Computed values

According to r²SCAN, Ba5GeBr4 (I4/m) has a cell volume per atom of 37.6 Å3/atom. At the the Boltzmann equation for a metal (r2SCAN, scaled by Ziman's formula, with PBEsol's spin-orbit correction) level, SnCdAu (F-43m) shows a phonon contribution to the resistivity at 77 K from Ziman's formula with the r2SCAN functional and any spin-orbit coupling (SOC) correction of 1.99 μΩ·cm. At the HSE06 level, MgTi(BO3)2 (R-3) shows a calculated E_gap of 4.69 eV. At the r²SCAN level, InVNbC (P63mc) shows a density ρ of 7.71 g/cm3, an E_hull (compound itself excluded from the hull) of 19 meV per atom, a cohesive energy Ec of 5.74 eV per atom and a Fermi-level density of states of 0.40 per eV per atom. At the a learned potential, harmonic, on a structure that the potential relaxed and DFT didn't level, RuNi2Ca4C5 (C2) shows a MLIP-predicted lowest ω_opt(Γ) (< 0 if imaginary) of 95 1/cm, a highest Γ-point phonon frequency without LO-TO splitting (machine-learning potential) of 1691 1/cm, a minimum phonon frequency over cell-doubling q-points with a machine-learned interatomic potential (negative values denote imaginary frequencies) of 42 1/cm, a most negative phonon frequency (MLIP, 0 if no imaginary modes) of -24 1/cm and a highest phonon wavenumber calculated with a machine-learning force field of 1693 1/cm. At the r²SCAN level, TlCu2Nd2 (Cmmm) (without spin polarization) shows a ΔEf of -0.33 eV per atom. According to Boltzmann equation in r2SCAN+U, Ga5CuO8 (F-43m) has a wave-like tunneling fraction of the lattice thermal conductivity at 300 K from the Boltzmann transport equation with r2SCAN+U of 7.00 % and an average frequency-normalised phonon broadening at 300 K at the r2SCAN+U level of 2.2 %. According to AMSET without the carriers' screening of phonons (r2SCAN's bands fitted to HSE06's, with spin-orbit coupling), KInTe2 (I4/mcm) has a p-type carrier mobility at 300 K computed with AMSET of 16 cm² V⁻¹ s⁻¹, a maximum p-type power factor at 300 K from AMSET of 8.0 μW/(cm K²), an AMSET thermopower at 300 K for 10¹⁹ cm⁻³ hole doping of 387 μV K⁻¹, a maximum p-type thermoelectric figure of merit at 300 K (assumed κL) of 0.20, an AMSET-calculated p-type mobility at 300 K along the axis with the second-highest mobility of 16 cm² V⁻¹ s⁻¹ and a 1/τ_POP (holes, pure crystal, 300 K) of 107.6 per ps. According to r²SCAN, Co2Nd2SiC (Immm) has a ΔEf of -0.44 eV per atom. At the r2SCAN+rVV10, from the optical spectrum level, AgCuSnTe3 (P21/m) shows a plasma frequency ωp of the free electrons of 3.69 eV. According to r2SCAN+rVV10, ZrSe5 (Cmcm) has a phonon mean free path at which the normalized cumulative κL reaches 0.5 (BTE with r2SCAN, T = 300 K) of 11.5 nm and a 4-phonon to total scattering rate ratio for heat-carrying modes (phonon BTE, r2SCAN, 300 K) of 12.0 %. At the G0W0@r2SCAN level, Nb2BaNaO6 (P4/mmm) shows a G0W0/r2SCAN relative band narrowing at EF of 8 %, a r2SCAN+G0W0 occupied QP bandwidth of 0.63 eV and a Z(EF) from r2SCAN-based G0W0 of 0.636. At the HSE06 with spin-orbit coupling, on the junction's k-mesh level, CuCdGaS3 (Cm) shows a calculated band gap of the junction material with spin-orbit coupling of 1.46 eV. At the r2SCAN+U level, CuGd3O6 (P-1) (temperature: 300) (remark: without scattering by spins) shows a r2SCAN+U Boltzmann-transport lattice thermal conductivity κl along the highest-κ direction at 300 K of 4.08 W/(m·K), a r2SCAN+U BTE mean phonon thermal conductivity at 300 K neglecting phonon-isotope scattering of 3.72 W/(m·K), a lattice thermal conductivity along the a axis at 300 K from the Boltzmann transport equation with r2SCAN+U of 4.06 W/(m·K), a κ_lat,b (300 K, BTE, r²SCAN+U) of 3.94 W/(m·K) and a κL along c at 300 K (r2SCAN+U, phonon BTE) of 3.22 W/(m·K). According to r2SCAN+rVV10, AuY3O (Cmcm) has a bulk modulus B of 93 GPa. According to r2SCAN+rVV10, zinc-blende ZnTe has a highest AO figure of merit for longitudinal acoustic waves of 11.83 10⁻¹⁵ s³/kg, a maximum Brillouin figure of merit n⁷p²/(ρv) of 36.0 10⁻⁹ m² s/kg, a mean refractive index change per unit pressure of -3.68 10⁻³ per GPa and a highest photoelastic stress coefficient of 32.37 per TPa. According to r²SCAN, Pa3Te (Pm-3m) (remark: with spin-orbit coupling) has an E_hull (compound itself excluded from the hull) of 54 meV per atom. At the r²SCAN level, W2OsB2 (Pnnm) shows a net spin moment of 0.00 μB per atom. At the HSE06 level, ordered LiSn0.5Ge0.5S2 (I-42m) shows a calculated E_gap of 2.36 eV. According to r2SCAN+rVV10, Bi2GeO5 (Cmc21) has a ΔEf of -1.59 eV per atom. At the r²SCAN level, Cd4MgSc3 (P4/mmm) shows a ΔEf of -0.28 eV per atom. According to r²SCAN, LaCaGe3 (Fmmm) has a frequency of the lowest Γ-point optical mode of 65 1/cm and a maximum zone-center phonon frequency without the nonanalytic correction of 240 1/cm. According to r2SCAN+rVV10, YbLiSb(101) surface (Pnma) has an electron work function of 3.32 eV. According to PBEsol, with HSE06's band energies, GaMg2SbN4 (Pc) (carriers: electrons) has an electron mobility along the highest-mobility axis (full matrix elements) of 870 cm² V⁻¹ s⁻¹, a product of the electron mobility and the 3/2 power of the relative DOS effective mass of 90 cm² V⁻¹ s⁻¹, an electron transport lifetime τtr of 110 fs, a magnitude of the thermoelectric power α for electron doping of 10¹⁸ cm⁻³ within that model of 270 μV K⁻¹, an acoustic-mode share of the resistance to electron transport, to the nearest 5 percent of 30 % and a conduction-band density-of-states mass from the HSE06 band structure of 0.23 m_e. At the Boltzmann equation in r2SCAN level, ordered Sc2Te0.5S2.5 (C2/m) (remark: without scattering by electrons) shows a ratio of the largest to the smallest principal lattice thermal conductivity at 300 K calculated with r2SCAN of 3.11, a smallest principal value of the lattice thermal conductivity tensor at 300 K calculated with the r²SCAN functional of 2.19 W/(m·K) and an average κL at 300 K (BTE, r2SCAN) of 4.26 W/(m·K). According to the Boltzmann equation for a metal (on r2SCAN's electron-phonon coupling, with PBEsol's spin-orbit correction), PbZr3N (Cmcm) has an electronic mean free path ℓ at T = 300 K from r²SCAN, with any spin–orbit coupling correction included of 4.6 nm, an intrinsic (phonon-limited) resistivity ρ at 300 K of 46.32 μΩ·cm, a r2SCAN resistivity of a square wire of width 8 nm at 300 K, including any spin-orbit correction of 28.0 μΩ·cm, a Drude momentum relaxation time of electrons at 300 K in r2SCAN, with any spin-orbit coupling correction included of 10.3 fs, a r2SCAN electrical resistivity anisotropy ratio (max/min, including any SOC correction) of 5.55 and an electrical resistivity due to phonon scattering at 300 K in the direction of highest conductivity (r²SCAN plus any spin-orbit coupling correction) of 21.96 μΩ·cm. At the HSE06 level, double perovskite WNiBa2O6 shows a ΔEf of -2.51 eV per atom. At the r²SCAN level, Sc5Gd3O12 (Ia-3d) (remark: the magnetic order is undecided) shows a net spin moment of 0.00 μB per atom. According to r²SCAN, the (100) surface of MgZr3Zn4 (I4/mmm) has a γ_surf of 1.64 J/m^2. At the r²SCAN level, LiSc4Al3 (R-3m) shows a λ⟨ω²⟩ (r2SCAN, with any SOC correction) of 170 meV² and a logarithmic moment ω_log of the Eliashberg spectral function at the r2SCAN level, after any spin-orbit correction of 21.4 meV. According to r²SCAN, Bi2Ba2CsO7 (I4/mmm) has a ΔEf of -1.86 eV per atom. At the r²SCAN level, Hf3YN4 (P63/mmc) shows a cell volume per atom of 12.2 Å3/atom.